Simulation summary

With r2SCAN+rVV10, we obtain for the ligand transfer O* + NbF5 → O-NbF4* + F*, which hands F to a top Al atom (originally bonded to 3 O) on bare amorphous Al2O3 (1.11 nm² cell) (remark: not checked against measurements; a ligand has nearly transferred in the adsorbed state; one patch of a glass that a learned potential made; other bonds change too) a reactant adsorption energy before reaction (negative means binding) of -3.14 eV. With r2SCAN+rVV10, we obtain for the etch step (*O)3Si(CH3) + H(g) → (*O)3Si(CH2•) + H2(g) (H• taking H) on (101)-oriented α-cristobalite SiO2 with 4.9 single surface silanol groups per square nanometer (1.63 nm² supercell) (remark: not checked against measurements) an E_ads of the reactant (negative if bound) of -0.09 eV, a ΔE (separated reactants → separated products) of -0.10 eV, an E(adsorbed products) − E(separated reactants) of -0.16 eV and an E_des of the gaseous product of 0.06 eV. With RPBE//r2SCAN+rVV10, we obtain for the reaction SiH2Cl2(g) → SiHCl2* + H* (dissociative adsorption) at the two atoms of one dimer (bare Si and bare Si) on biaxially strained (+3.0%) clean Si(001)-(2×1) (surface cell area 2.51 nm²) (remark: not checked against measurements) a reactant adsorption energy (negative if bound) of 0.21 eV and a product energy referenced to the separated reactants of -1.72 eV. Calculations on the ligand transfer F* + Al(CH3)3 → CH3* + AlF(CH3)2, which hands CH3 to a top Si atom (originally bonded to 3 N and 1 F) on β-Si3N4(0001) with 6.0 F and 6.0 NH per nm² (1.50 nm² cell) with ωB97M-V//r2SCAN+rVV10 (remark: not checked against measurements) yield a reactant adsorption energy before reaction (negative means binding) of -0.74 eV, a ΔE_rxn (separated reactants → separated products) of -0.43 eV, a reaction energy to the adsorbed products, referenced to the separated reactants, excluding desorption of -0.98 eV and an E_des(product) of 0.54 eV. With r2SCAN+rVV10, we obtain for the ligand transfer O* + NbF5 → O-NbF4* + F*, which hands F to a top Hf atom (originally bonded to 5 O) on bare amorphous HfO2 surface (surface unit cell of 1.19 nm²) (remark: not checked against measurements; a ligand has nearly transferred in the adsorbed state; one patch of a glass that a learned potential made) a reactant adsorption energy before reaction (negative means binding) of -3.59 eV. Calculations on the reaction N2(g) → N2* (addition to dangling bonds; one N atom bonds to each site) at an atom of a step's edge and the lower terrace's nearest (bare C and bare Si) on otherwise hydrogen-covered (0001) face of 4H-SiC with bilayer steps (surface cell area 2.62 nm²) with HSE06-D3(BJ)//r2SCAN+rVV10 (remark: not checked against measurements; one of the step's bonds has already formed) yield a reactant adsorption energy (negative if bound) of -0.53 eV. Calculations on the reaction Ge-H* + SiH3(NiPr2) → Ge-SiH3* + HNiPr2 (ligand exchange on a hydrogen-ended surface) on Ge(100)-(2×1), with one H on each dimer atom (1.28 nm² cell) with HSE06-D3(BJ)//r2SCAN+rVV10 (remark: not checked against measurements) yield a reactant adsorption energy (negative if bound) of -0.60 eV, a ΔE_rxn from the separated reactants to the separated products of -0.31 eV, a reaction energy to the adsorbed product state, referenced to the separated reactants, before desorption of -0.63 eV and an energy required to desorb the gaseous product of 0.32 eV. Calculations on the reaction SiH3CH3(g) → SiH3* + CH3* (dissociative adsorption; SiH3 goes to the Ge atom and CH3 to the Si atom) at the two atoms of one dimer (bare Si and bare Ge) on otherwise H-covered Si(001)-2×1 (2.36 nm² cell) with r2SCAN+rVV10 (remark: not checked against measurements) yield a reactant adsorption energy (negative if bound) of -0.54 eV and a product energy referenced to the separated reactants of -2.18 eV. Calculations on the reaction H2O(g) + H* → OH* + H2(g) (exchange with a surface group; the molecule's H atom bonds to the surface group's H atom, and the rest of the molecule stays on the surface) at a surface Ga atom on H-terminated GaN(0001) (three out of four top-layer atoms carry H, 1.05 nm² simulation cell) with HSE06-D3(BJ)//r2SCAN+rVV10 (remark: not checked against measurements) yield a reactant adsorption energy (negative if bound) of -1.34 eV, a ΔE_rxn from the separated reactants to the separated products of -0.29 eV, a reaction energy to the adsorbed product state, referenced to the separated reactants, before desorption of -0.53 eV and an energy required to desorb the gaseous product of 0.24 eV. Calculations on the reaction O-H* + SiMe3(NMe2) → O-SiMe3* + HNMe2 (first ligand exchange) on hydroxylated wurtzite ZnO(0001), with 5.6 bridging OH per nm² (1.08 nm² cell) with HSE06-D3(BJ)//r2SCAN+rVV10 (remark: not checked against measurements; a more strongly bound state lies off this path; the polar slab has an unscreened field) yield a reactant adsorption energy (negative if bound) of -0.83 eV. Calculations on the ligand transfer O* + SO2Cl2 → O-SO2Cl* + Cl*, which hands Cl to a top Ga atom (originally bonded to 3 O) on clean β-Ga2O3(010) (surface unit cell of 1.37 nm²) with r2SCAN+rVV10 (remark: not checked against measurements; the surface is metastable, as it has a lower form) yield a reactant adsorption energy before reaction (negative means binding) of -1.09 eV and an energy of reaction, separated reactants to product of -3.82 eV. Calculations on the etch step NF3(g) → F (on 1 Ir) + NF2 (on 1 Ir) (NF3 breaking its N-F bond) on clean Ir(111) (surface unit cell of 1.02 nm²) with rev-vdW-DF2//r2SCAN+rVV10 (remark: not checked against measurements) yield a reactant adsorption energy before reaction (negative means binding) of -0.25 eV and an energy of reaction, separated reactants to product of -1.85 eV. With rev-vdW-DF2//r2SCAN+rVV10, we obtain for the reaction SiH4(g) → SiH3* + H* (dissociative adsorption) at the two atoms of one dimer (bare Si and bare Si) on clean 2×1 surface of pseudomorphic Si0.25Ge0.75(001) with the Si in-plane lattice parameter (in-plane strain −3.0%) (surface cell area 2.36 nm²) (remark: not checked against measurements; one random arrangement of the alloy) a reactant adsorption energy (negative if bound) of -0.29 eV and a product energy referenced to the separated reactants of -1.89 eV.